DFT results

Formula, Symmetry, Method, Site magnetic moment (max.) [Bohr magnetons], Magnetic polarization J [T], Energy of the lowest non-ferromagnetic order relative to the ferromagnetic state [meV per magnetic atom]
monoclinic RuNiS4, P21/c, r2SCAN, 1.25, 0.00, -66